Calculated properties

cubic intermetallic AuGaAl (F-43m, #216), +4.5% biaxial strain in the (001) plane by PBE -> DOS within ~0.2 eV of EF 0.322 states/eV per atom, average Fermi velocity 10.17 10⁵ m/s
CeOTe, 2D sheet by PBEsol (remark: doubtful) -> DOS within ~0.2 eV of EF 0.915 states/eV per atom
orthorhombic intermetallic PdAuSn8 (C222, #21), +3% uniaxial strain along [010] by PBE -> DOS within ~0.2 eV of EF 0.388 states/eV per atom
rhombohedral indium silver oxide InAg3O2 (R-3m, #166) by PBEsol (remark: doubtful) -> DOS within ~0.2 eV of EF 0.089 states/eV per atom
orthorhombic In2Al2PBi3 (Pmm2, #25), on the lattice of In2Al2PSb3 by PBEsol (remark: doubtful) -> DOS within ~0.2 eV of EF 0.027 states/eV per atom
B2NP (P3m1) by r2SCAN+D3(BJ)-ATM -> DOS within ~0.2 eV of EF 0.161 states/eV per atom
rock-salt thorium monocarbide (Fm-3m, #225) by LDA (VWN) -> DOS within ~0.2 eV of EF 0.503 states/eV per atom, average Fermi velocity 4.070 10⁵ m/s
rhombohedral Ga2PSb (R-3m, #166) by PBE -> DOS within ~0.2 eV of EF 0.444 states/eV per atom, average Fermi velocity 9.122 10⁵ m/s